{"compound": "SnGe7Te8", "space_group": "R3m", "method": "a search for surface states (r2SCAN+rVV10)", "remark": "may differ on a face or cut of like energy; a narrow gap among heavy atoms, without spin-orbit coupling", "calculated semilocal surface band gap [eV]": 0.37}
{"compound": "TbPd2Ge2", "space_group": "I4/mmm", "method": "r2SCAN", "remark": "4f moments left out", "net moment [μB per atom]": 0.00}
{"compound": "antiferroelectric PbZrO3", "system": "vanadium on the Zr site", "method": "r2SCAN, against HSE06's band edges", "defect's donor level, below the conduction-band bottom [eV]": 1.95, "defect's acceptor level, above the valence-band top [eV]": 2.36, "defect's deepest level, from the nearer band edge [eV]": 1.91}
{"compound": "Li2Mn5F12", "space_group": "C2/m", "method": "r2SCAN+U", "density [g/cm³]": 3.98, "energy above competing phases [meV/atom]": 30}